Within r2SCAN+rVV10, a (0001) slab of Zr2PSe2 (#166) (outermost layer Se, subsurface Zr) is found to have a surface energy of 0.19 J/m2.
Within r2SCAN, the (001) surface of CaNi2O3(O2) (Pmmn) (ending in 2 O over Ca and O) is found to have a surface energy of 0.97 J/m2.